Calculated properties

## Rb2BeTe2 (space group Ibam)
HSE06 results
calculated lowest direct bandgap: 3.37 eV
calculated band gap including spin-orbit coupling: 3.12 eV
calculated smallest direct gap including spin–orbit coupling (SOC): 3.18 eV

## CaSi2Zn2 (space group I4/mmm)
r2SCAN results
average QTAIM atomic volume of Ca: 13.8 Å³
average QTAIM atomic volume of Zn: 15.9 Å³
average QTAIM atomic volume of Si: 21.9 Å³

## CaLa2SnN (space group P4/mmm)
r²SCAN+rVV10 results
unscreened Drude plasma energy: 3.25 eV
lowest plasmon energy: 6.93 eV
solar-weighted absorptance of an optically thick sample: 59 %
daylight transmission at 10 nm thickness: 36 %
spectral extent of optical hyperbolicity: 0.00 eV
average interband ε₂ between 800 and 2500 nm: 9.9

## CsCuCmS3 (space group Cmcm)
r²SCAN+rVV10 results
magnetic moment on the copper atom: -0.29 μB
μCm: 6.53 μB

## Ni8Pt (space group I4/mmm)
r2SCAN results
magnitude of the Ni spin magnetic moment with spin-orbit coupling: 0.85 μB
magnitude of the Pt spin magnetic moment with spin-orbit coupling: 0.34 μB
spin contribution to the total magnetic moment with SOC: 6.52 μB per formula unit

## Ag2Mg3Pt (space group P-3m1)
r2SCAN results
unscreened Drude plasma energy: 7.24 eV
minimum unscreened plasma energy over polarizations: 7.12 eV
plasmonic FOM (−Re ε/Im ε) at 633 nm: 1.2
solar-weighted absorptance of an optically thick sample: 19 %
daylight transmission at 10 nm thickness: 32 %
spectral extent of optical hyperbolicity: 0.00 eV

## HfZr5C4 (space group C2/m)
r2SCAN results
average QTAIM atomic volume of Hf: 11.5 Å³
average QTAIM atomic volume of Zr: 16.8 Å³
average QTAIM atomic volume of C: 14.9 Å³

## Cs3Na2I3Br2 (space group I4/mmm)
r²SCAN+rVV10 results
nearest-neighbour Na–Br distance: 2.84 Å
nearest-neighbour Na–I distance: 2.98 Å
nearest-neighbour Cs–I distance: 3.69 Å

## DyH2 (space group Fm-3m)
r2SCAN results
formation energy from the elements: -0.81 eV atom⁻¹
experimental value: formation enthalpy -52.7 kcal/mol (from dissociation pressures)

## Rb3Bi2InS6 (space group C2/m)
r²SCAN+rVV10 shifted to the HSE06 gap results
long-wavelength refractive index: 2.58
electronic part of the relative permittivity (εel): 6.68
n(589 nm): 2.82
long-wavelength Δn: 0.219
birefringence value (Δn) at λ = 589 nm: 0.308
direct absorption edge (α = 1 μm⁻¹): 2.96 eV

## PdGe3Te4 (space group Imm2)
r²SCAN+rVV10 results
volume-specific absorption cross-section σ_abs/V of a small sphere in H₂O (400–700 nm): 9.5 μm²/μm³
volume-specific absorption cross-section σ_abs/V of a small sphere in H₂O (700–1350 nm): 2.2 μm²/μm³

## AuLaSn (space group P-6m2)
r2SCAN results
cell volume per atom: 26.8 A^3/atom